DFT results

Q: What does LDA give for rhombohedral KRbCd2O3 in R-3m, No. 166 (under an applied pressure of 3 GPa)?
A: The calculated E_gap is 0.0 eV.

Task: estimate the r²SCAN result for trigonal LiSbS2 in P3m1, No. 156.
Answer: calculated E_gap 0.7 eV

Q: What does PBE give for stannite copper manganese tin selenide in I-42m, No. 121 (shear strain of +5.4% between the [001] and [100] directions)?
A: The calculated E_gap is 0.0 eV.
Experimentally, unstrained Cu2MnSnSe4 (kesterite, I-4) has a band gap of 0.88 eV (direct).

Q: What does LDA give for rhombohedral GaAl3O6 in R32, No. 155 (R32 site ordering, fraction of unlike pairs = 50%) (remark: doubtful: it includes the strain energy of another functional's geometry)?
A: The total energy with respect to the R3-ordered phase is 7.925 meV atom⁻¹.

Task: estimate the PBEsol result for orthorhombic PtSi in Pnma (-1% uniaxial strain along [010]).
Answer: distance from platinum to the furthest atom in its first coordination sphere 2.896 Å and mean strain normal to the load axis 0.353 %

Task: estimate the r²SCAN result for cubic Cu2AgZn in Fm-3m, No. 225.
Answer: average DOS within approximately ±0.2 eV of the Fermi level 0.276 states/eV per atom, average v_F 12.90 10⁵ m/s, elastic constant C11 129.3 GPa, elastic constant C12 130.5 GPa and elastic constant C44 64.97 GPa

Task: estimate the WC result for AuIn4 in Ccce (+2% biaxial strain in the (010) plane, other dimensions held).
Answer: average DOS within approximately ±0.2 eV of the Fermi level 0.403 states/eV per atom

Task: estimate the PBEsol result for trigonal Mg2STe in P3m1, No. 156.
Answer: elastic constant C33 64.71 GPa, elastic constant C44 12.00 GPa, Hill-averaged Poisson ratio 0.358, v_L (polycrystal) 4.444 km/s, speed of sound (shear waves, polycrystal) 2.092 km/s and Debye temperature (elastic) 232.2 K

Task: estimate the LAK result for rhombohedral AuCuSn2 in R3, No. 146.
Answer: average DOS within approximately ±0.4 eV of the Fermi level 0.337 states/eV per atom

Task: estimate the PET-OMAD-S (machine-learned potential) result for tetragonal W3NbGeSi7 in I4mm, No. 107.
Answer: bulk elastic modulus 198 GPa

Task: estimate the vdW-DF result for tetragonal Ge3Si in P-4m2, No. 115.
Answer: formation energy per atom 0.0 eV atom⁻¹

Task: estimate the GFN1-xTB (tight binding) result for Si7C6Ge in Cm (at 8 GPa).
Answer: volume 12 Å³ per atom

Task: estimate the r²SCAN result for Zn3V2O8 in Cmce (+0.8% biaxial strain in the (100) plane).
Answer: volume 11 Å³ per atom

Q: What does PET-OMat-S (machine-learned potential) give for InGaN2 in P3m1?
A: The bulk elastic modulus is 136 GPa.

Q: What does AM05 give for Ba2FeNbO6 in P4/mmm (-3% biaxial strain in the (110) plane) (remark: not the ground state)?
A: The average DOS within approximately ±0.2 eV of the Fermi level is 0.269 states/eV per atom, the spin polarisation in the vicinity of the Fermi level is -34.73 %, the largest on-site spin moment is 3.068 μB, the strain energy E_s is 20.14 meV atom⁻¹ and the avg. in-plane stress (+ = tension) is -8.410 GPa.

Task: estimate the PBE+D3(BJ) result for rhombohedral In2S3 (indium(III) sulfide) in R-3m, No. 166.
Answer: elastic constant C33 42.11 GPa, elastic constant C44 15.75 GPa and Hill-averaged Poisson ratio 0.260

Task: estimate the LDA result for orthorhombic Ti2N2O in Cmc21, No. 36 (remark: doubtful).
Answer: hole eff. mass (directional harmonic avg.) 1.722 m_0

Task: estimate the PBE+D3(BJ) result for hexagonal AlBN2 in P-6m2, No. 187.
Answer: lattice parameter a 2.868 Å, unit cell dimension c 6.828 Å, density 2.246 g cm⁻³ and average nearest-neighbor distance 1.656 Å

Task: estimate the PET-OMat-S (machine-learned potential) result for monoclinic GaAl5P2Sb4 in Cm, No. 8 (uniaxial ε_[010] = +4.5%, ε_⊥ = 0).
Answer: strain energy E_s 15.87 meV atom⁻¹ and uniaxial stress (tension positive) 4.058 GPa

Q: What does LDA give for MoReSe4 in P-6m2?
A: The average DOS within approximately ±0.2 eV of the Fermi level is 0.560 states/eV per atom.

Task: estimate the PET-OMAD-S+D3(BJ) (machine-learned potential) result for hexagonal InGaSe2 in P-6m2, No. 187 (-0.8% (0001) biaxial strain).
Answer: strain energy E_s 0.987 meV atom⁻¹ and avg. in-plane stress (+ = tension) -0.802 GPa

Task: estimate the PBE result for monoclinic PdNiGe2 in P21/m, No. 11.
Answer: average DOS within approximately ±0.2 eV of the Fermi level 0.351 states/eV per atom

Q: What does PBEsol give for rhombohedral InCu3O2 in R-3m, No. 166?
A: The density is 6.080 g cm⁻³, the average nearest-neighbor distance is 1.946 Å, the lattice parameter a is 5.705 Å, the unit cell dimension c is 9.809 Å and the average nearest-neighbor distance at the 2-coordinate In site is 2.426 Å.

Task: estimate the HSE06 result for a free-standing 2D crystal of VOBr (vanadium(III) oxybromide) (in the TiOBr lattice) (remark: doubtful: this k-mesh is coarse for a metal).
Answer: ionization energy 7.0 eV